vapor-phase conversion of IrH(PF3)3 into IrH(SiH2Cl)Cl(PF3)3 via SiH2Cl2 oxidative addition | PW6B95-D3(BJ)//ωB97X-D3(BJ) (remark: the same calculation in ωB97M-V missed its lab check on activation energies) | singlet TS enthalpy relative to isolated reactants (T = 298 K): 17.0 kJ mol⁻¹
one N atom on free-standing graphene with a divacancy rebuilt as three pentagons and three heptagons | r2SCAN+rVV10 (remark: r2SCAN+rVV10 missed the one such barrier measured; bonds of the sheet break open) | ETS for permeation (relative to the free atom): -3.56 eV | transition-state energy for passing through the sheet, relative to ½ N2: 1.21 eV | transition-state energy for passing through, relative to an adatom on the pristine sheet: -3.11 eV
hexagonal MoP [No. 187], Cl_i defect, most favorable position, Cl surrounded by 3 Mo and 6 P atoms, supplied by HCl decomposition with H2 evolution | RPBE on rescaled r2SCAN geometries (remark: not checked against measurements) | solution energy without ZPE correction: 7.53 eV | solution energy E_sol with r²SCAN ZPE: 7.56 eV
cubic Cu2O [No. 224], H_i–V_O pair, charge +1, atom: O with 4 Cu at 1.84 to 1.85 Å, 3.6 Å from the defect | HSE06 ΔSCF on r2SCAN geometries (remark: such values missed their lab check; the H fills the vacancy) | O 1s core-level shift relative to the perfect crystal: 0.56 eV
HCl-assisted oxidation by H2O2 in water of the Ge-Si bond in a GeH(OH)2-SiH3 cluster representing SiGe, 3 extra explicit H2O, preassociated etchant at 1 mol/L, multistep oxidation | ωB97M-V/C-PCM//B3LYP-D4 (remark: this method missed its lab check) | Gibbs energy change ΔG for forming the prereaction complex from the separated reactants at 25 °C: 12.9 kJ mol⁻¹ | Gibbs free energy of the first intermediate (bond intact) relative to the separated reactants at 25 °C: 40.7 kJ mol⁻¹ | ΔG(INT2) vs. separated reactants (bond broken, site left vacant, 25 °C): 18.8 kJ mol⁻¹ | free energy of the third transition state (3 hydrogen transfers) relative to the isolated reactants at 25 °C: 37.0 kJ mol⁻¹ | G(Int3) − G(separated reactants), bond broken, nothing in its place, 25 °C: -22.7 kJ mol⁻¹ | Gibbs energy of the fourth transition state relative to the separated reactants (Ge-O forms, O-O breaks and 2 H transfers, 25 °C): 33.2 kJ/mol
GaN, Cd_Ga–Ca_Ga pair, net magnetization 0 μB (q = 0), 1 μB (q = -1) | HISS + one-dimensional multiphonon theory with HSE06 coupling (remark: the spin is unsure; may be a broken-symmetry spin state; from an extrapolated curve; near or past the s-wave limit, so it only shows fast capture; such values missed their lab check badly, and real capture can be far faster) | direct non-radiative multiphonon capture cross-section for holes at 300 K, defect initially in charge state -1: 5.1e-13 cm²
the reaction (CH3)3CNH2* → CH3C(CH2)(CH3)NH2* + H* on Mo(110) precovered with 3.6 N(CH3)2 per nm², 1.12 nm² cell | harmonic transition-state theory on RPBE//rev-vdW-DF2 (remark: the layer rearranges into a higher form than its reference, and a lower one may exist; may be too fast, as any rise to the separated fragments isn't counted) | common logarithm of the reaction probability per surface collision from the gas phase at 300 °C, layer blocking not included: -27.5
bare (111)-oriented platinum surface, ordered monolayer of the amine C6H7N (R-NH2 → RNH2*, R = phenyl), grafting density 3.75 molecules/nm², 1 per simulation cell | r2SCAN+rVV10 on rev-vdW-DF2 geometries (remark: this kind of calculation missed its lab check; such changes were mostly too negative) | work function shift ΔΦ on coating: -2.72 eV
amorphous oxide of In and Ga in the atomic ratio 1:2, O atom (bonded to 1 In and 2 Ga; 2.58 Å from the defect) at interstitial H (charge -1; as H on metal; nearest metals In at 1.9 Å, In at 2.0 Å, Ga at 3.2 Å, Ga at 3.2 Å and In at 3.5 Å) | r²SCAN (remark: not checked against measurements; a learned potential made the glass; usually not the lowest form at this charge; includes a lasting rearrangement of the glass; without the cell's charged background, about 0.2 eV higher per unit of positive charge; with the core hole its sign may differ) | initial-state O 1s core-level shift (CLS) from the mean O binding energy in the defect-free film: -0.31 eV | initial-state chemical shift of the O 1s XPS binding energy from the same atom's defect-free value: -0.21 eV
hydroxylated β-Ga2O3(010), with 5.8 terminal OH and 5.8 bridging OH per nm², Ga atom (in C4H10Ga; bonded to 2 C, and to 2 O of the surface) of the adsorbed product of the step O-H* + GaEt3 → O-GaEt2* + C2H6, coverage 0.73 per nm² | PBEsol ΔSCF on r2SCAN+rVV10 geometries (remark: its lab check passed, but had no case like this; the product may have lower forms) | EB(Ga 2p3/2) − EB(substrate Ga 2p3/2): -0.41 eV
amorphous In-Ga-Zn-O (In:Ga:Zn = 1:3:6), Zn atom (bonded to 4 O; 3.50 Å from the defect) at interstitial H (charge -1; as a hydroxyl; nearest metals Zn at 2.4 Å, Ga at 2.4 Å, Zn at 2.5 Å, Zn at 2.6 Å and Ga at 2.6 Å) | r²SCAN (remark: such values missed their lab check; a learned potential made the glass; metals trap two of the electrons, and in HSE06 such forms are almost never as stable as charge +1; includes a lasting rearrangement of the glass) | ⁶⁷Zn quadrupole coupling constant (C_Q): 33.4 MHz | quadrupolar asymmetry parameter ηQ: 0.63
zinc-blende GaAs [F-43m], interstitial W, charge +3, spin 3/2, about Td symmetry, nucleus: W with 4 Ga at 2.69 to 2.70 Å and 6 As at 2.80 to 2.81 Å, part of the defect and with the most spin | HSE06 (remark: transition-metal guests' couplings missed their lab check; much of the isotropic part may be the PAW potential's error; the PAW potential made test molecules' isotropic parts too large; the orbital term is left out, and may be large; the isotropic part lacks core polarization; in a test radical the isotropic part was over 25% off the all-electron value) | isotropic hyperfine parameter a for ¹⁸³W: -70.2 MHz
initially bare Rh(100), after adsorbing 13.9 F per nm², removal of one surface atom as Rh(g), 1.15 nm² cell | rev-vdW-DF2//r2SCAN+rVV10 (remark: not checked against measurements; an upper bound) | removal energy of the most easily removed site found, with surface species providing any ligands: 6.49 eV
HfO2 (orthorhombic, Pca21, polar) with 1.56% of the anions replaced by S, homogeneous switching, Pca2_1 → Pbcm → Pca2_1 with O crossing the cation planes, stress-free Hf32O63S cell | PBEsol (remark: not checked against measurements) | energy barrier to polarisation reversal, ΔEb: 150.2 meV per formula unit | E_reversed − E_initial (dopants fixed in place): 0.1 meV per formula unit | spontaneous polarization Ps (half the switched charge along c): 65.0 μC/cm2
the reaction Ru(chd)(CO)3* → Ru(cyclo[CH2CHCHCHCHCH])(CO)3* + H* on Al-terminated RuAl(100) precovered with 1.2 chd per nm², 1.61 nm² cell, chd: 1,3-cyclohexadiene | rev-vdW-DF2 (remark: this method missed its lab check on clean surfaces' barriers; it binds differently on the clean surface) | ETS(covered) − ETS(clean), both relative to the gas phase: 0.39 eV
hexagonal Ti2AlN [No. 194], oxygen trapped by the titanium vacancy, 3 Al and 1 Ti around the O atom, energy to form the vacancy counted, O2 gas as the O source, removed Ti placed in a pure Ti reservoir | RPBE on rescaled r2SCAN geometries (remark: not checked against measurements) | solution energy without ZPE correction: -0.03 eV | solution energy E_sol with r²SCAN ZPE: 0.01 eV
α-cristobalite SiO2(101) with 4.9 single silanols per nm², etch step (*O)3SiF + H2O(g) → (*O)2SiF(OH) + *OH (H2O breaking the Si-O back bond; biaxially strained by +2%), 1.70 nm² cell | r2SCAN+rVV10 | change in zero-point energy from the adsorbed reactant to the transition state: -0.10 eV | vibrational zero-point correction to the saddle-point energy relative to the infinitely separated reactants: 0.00 eV | zero-point vibrational energy (ZPVE) correction to the pre-reaction adsorption energy: 0.1 eV | zero-point energy difference, product minus isolated reactants: 0.08 eV
the reaction CHCHCHCHCH* → CHCHCCHCH* + H* on Co/Si-terminated CoSi2(110) | optB88-vdW//rev-vdW-DF2 (remark: the same calculation in rev-vdW-DF2 missed its lab check) | Ea from the adsorbed reactant: 0.61 eV
cubic CdS [No. 216], under uniaxial tension along [100], all other stress components relaxed | RPBE | true stress σ at a tensile strain of 15%: 5.92 GPa | true stress σ at a tensile strain of 17.5%: 7.17 GPa | true stress σ at a tensile strain of 20%: 8.47 GPa | true stress σ at a tensile strain of 22.5%: 9.77 GPa
GaP [F-43m], recoiling P atom, bonded to 4 Ga, 144-atom cell at 0 K, kicked along [0.17 -1 0.01], 48° from pointing at a bonded neighbour, on a line that passes 1.6 Å from the Ga atom 4.2 Å ahead, one trajectory after a recoil of 17.2 eV | RPBE on r2SCAN geometries (remark: not checked against measurements) | excess potential energy ΔE_pot over the pristine lattice at the trajectory's highest-energy snapshot: 12.22 eV
InGaZnO4 (amorphous, 6.9 surface OH per nm²), Sn atom (in C5H14NOSn; bonded to O, C and N, and to 2 O of the surface) of the adsorbed product of the step O-Sn(iPr)(NMe2)2* + H2O → O-Sn(iPr)(NMe2)(OH)* + HNMe2 (earlier: Sn(iPr)(NMe2)3 binds at O-H and loses NMe2 as HNMe2), surface coverage 0.86 nm⁻² | PBEsol ΔSCF on r2SCAN+rVV10 geometries (remark: its lab check passed, but had no case like this; one small patch, and a learned potential made the glass; the surface is metastable, as it has a lower form; its calibration, in a metal, may not carry over; the product may have lower forms) | Sn 3d5/2 binding energy (referenced to the vacuum level of the adsorbate-free surface, calibrated to one measured line): 490.90 eV
bare (111)-oriented gold surface, ordered monolayer of the alcohol C10H5F17O (R-OH → RO* + ½ H2, R = 1H,1H,2H,2H-perfluorodecyl), grafting density 3.43 molecules/nm², 1 per simulation cell | rev-vdW-DF2 (remark: this kind of calculation missed its lab check; such changes were mostly too negative; without the herringbone reconstruction) | work function shift ΔΦ on coating: 0.95 eV
amorphous Al2O3 on an amorphous SiO2 substrate, Al atom (bonded to 5 O at 1.81 to 2.01 Å; 4.0 Å from the defect's centre; at the interface) at an O vacancy with added 2 H (charge +4; 1.4 Å into the amorphous Al2O3 from the interface) in a stack | HSE06 ΔSCF (remark: atoms' shifts narrowly missed their lab check; one small model of the interface; includes a wider rearrangement of the stack; an unsure alignment; the passivant doesn't stay bonded at the defect; the frozen core made Al's shifts 12% off in test molecules) | ΔEB(Al 2p) referenced to the average line position inside the a-Al2O3 layer without the defect: 3.27 eV
Ti (single atom) / free-standing pristine 1L 1H-MoTe2 | r2SCAN+rVV10 (remark: this method missed its lab check; at its deepest site the atom has taken the place of one Mo, which it pushed off) | E_sheet + E_free atom − E_sheet+atom at the most stable site: 4.39 eV | adsorption energy at the most stable site relative to bulk Ti, negative if more stable than the bulk: 0.49 eV